r2SCAN+rVV10 predicts that a full inhibitor layer of butanethiol (bound by BuSH + OH* → C4H9S* + H2O) on amorphous MoO3 with 4.1 OH per nm² (a model of molybdenum's native oxide) (1.46 nm² cell, 4.1 molecules per nm²) (remark: one patch of a glass that a learned potential made; the full layer is unfavourable at 200 °C and 100 Pa; this layer may not form) has a mean d_S-Mo at the adsorbate-surface interface of 2.45 Å, a mean qB of the largest adsorbed fragment of each molecule of -0.20 e and a Δμ per cell vs. the uninhibited surface (positive for positive end outward) of 1.45 e Å.